First-principles data

| compound | space group | method | result |
|---|---|---|---|
| Al8Y3Ca | R3m | r2SCAN meta-GGA | magnetic moment 0.0 μB per atom |
| TaLi2O3 | Immm | r2SCAN meta-GGA | volume 9 Å³ per atom |